First-principles data

Calculations on the scandium indium gallium nitride Sc$_{3}$In$_{2}$GaN$_{6}$ (P2/m) with PBE (remark: doubtful: it includes the strain energy of another functional's geometry) yield an energy of mixing from ScInN2 and ScGaN2 in the P2/m structure of 22.04 meV/atom.